Task: estimate the r2SCAN+rVV10 result for a loss peak (mostly the O-H stretch of hydrogen-bonded OH bonded to Si; the lower in wavenumber of 2 such) in the infrared difference spectrum (after less before, reacting groups only, field normal to the surface, 20 cm-1 line width) of the step Hf-O-H* + AlMe3 → Hf-O-AlMe2* + CH4 (earlier: HfCl4 binds at O-H and loses Cl as HCl, then H2O replaces the grafted group's Cl with OH, releasing HCl (three times)) on Q³ α-cristobalite SiO2(101) surface (4.9 SiOH nm⁻²) (1.6 nm² cell) (remark: not checked against measurements; the product may have lower forms).
Answer: integrated IR intensity of a single line as high as the loss peak, per cell 71 km/mol

Q: What does PBEsol ΔSCF on r2SCAN+rVV10 geometries give for a surface Ti atom (bonded to 5 O, and to N of the adsorbate; 1.6 Å below the adsorbate-free surface's top heavy atom) beside intact adsorbed aniline on hydroxylated (001) surface of anatase TiO2 with 4.7 terminal OH groups per nm² (coverage 0.78 per nm²) (remark: the real surface's full reconstruction is left out; its calibration, in a metal, may not carry over; less sure, as electrons probably drifted into a level that the hole pulls down; less sure for a transition metal in a compound)?
A: The BE(Ti 2p3/2) relative to E_vac of the surface prior to adsorption (single-line experimental calibration) is 462.85 eV.

Task: estimate the optB88-vdW//rev-vdW-DF2 result for the reaction HI* → H* + I* on Ru(0001) precovered with 2.0 CH2CHCHCH2 per nm² (1.02 nm² cell) (remark: the same calculation in rev-vdW-DF2 missed its lab check on clean surfaces' barriers).
Answer: reaction barrier measured from the adsorbed reactant 0.18 eV and E_a of the reverse step, with the products adsorbed apart as the reference 2.60 eV

Q: What does RPBE on rescaled rev-vdW-DF2 geometries give for Hf-substituted ZrSi2(021) (Si-terminated, one Si → Hf, site depth 5.3 Å) (axes c < a < b) (remark: the same calculation in rev-vdW-DF2 missed its lab check on pure metals)?
A: The reaction energy ΔE for host + Hf(s) → Hf-substituted host + Si(s) is 2.17 eV.